Simulation summary

| formula | functional | remark | vibrational thermal conductivity κ_vib (300 K) [W m-1 K-1] |
|---|---|---|---|
| a-Fe-Ni-B-Zr (30 at.% Ni, 22 at.% B and 7 at.% Zr, balance Fe) | r2SCAN meta-GGA | a learned potential made the glass; this method failed its lab check | 0.80 |
| amorphous Ni71Hf15Al14 | r2SCAN meta-GGA | a learned potential made the glass; some cells are partly ordered; this method failed its lab check | 0.67 |
| a-Fe-P-Co (12 at.% P and 5 at.% Co, balance Fe) | r2SCAN meta-GGA | a learned potential made the glass; this method failed its lab check | 0.89 |
| a-Co-B-Fe (24 at.% B and 6 at.% Fe, balance Co) | r2SCAN meta-GGA | a learned potential made the glass; this method failed its lab check | 0.90 |
| amorphous Fe67B22C6Ta5 | r2SCAN meta-GGA | a learned potential made the glass; this method failed its lab check | 0.77 |
| a-Co₇B₃ | r2SCAN meta-GGA | a learned potential made the glass; this method failed its lab check | 0.93 |
| a-Co-B-Ta (26 at.% B and 10 at.% Ta, balance Co) | r2SCAN meta-GGA | a learned potential made the glass; this method failed its lab check | 0.67 |
| a-Co-B-Zr-Fe (24 at.% B, 20 at.% Zr and 15 at.% Fe, balance Co) | r2SCAN meta-GGA | a learned potential made the glass; this method failed its lab check | 0.69 |
| a-Co-Fe-B (39 at.% Fe and 19 at.% B, balance Co) | r2SCAN meta-GGA | a learned potential made the glass; this method failed its lab check | 0.95 |
| a-Co-B-Ta (12 at.% B and 6 at.% Ta, balance Co) | r2SCAN meta-GGA | a learned potential made the glass; this method failed its lab check | 0.86 |
| a-Ni-P (16 at.% P, balance Ni) | r2SCAN meta-GGA | a learned potential made the glass; this method failed its lab check | 0.97 |
| a-Co-B-W (28 at.% B and 6 at.% W, balance Co) | r2SCAN meta-GGA | a learned potential made the glass; this method failed its lab check | 0.81 |